Calculated properties

IrAl$_5$ [I4/mcm], neutral Ir self-interstitial ($\mathrm{Ir_{i}}$), 48-site supercell, μ_Al at the Al-rich limit | DFT (PBEsol) | defect formation energy: 1.4 eV
Mg$_5$ZnO$_6$ [P4/mmm], neutral Zn-on-Mg antisite defect ($\mathrm{Zn_{Mg}}$) (site 3 of 3), pure-element reservoirs, 48-atom supercell | HSE06 hybrid DFT | defect formation energy: 2.8 eV
TiTaIr$_2$Co$_4$ [Pmm2], neutral missing Co atom ($\mathrm{v_{Co}}$) (site 2 of 4), pure-element reservoirs, 32-atom supercell | r²SCAN+rVV10 | defect formation energy: 1.2 eV
K$_2$SnSe$_3$ [P-1], neutral missing Sn atom ($\mathrm{v_{Sn}}$), pure-element reservoirs, 36-atom supercell | r²SCAN+rVV10 (remark: doubtful: it includes the strain energy of another functional's geometry) | defect formation energy: 2.5 eV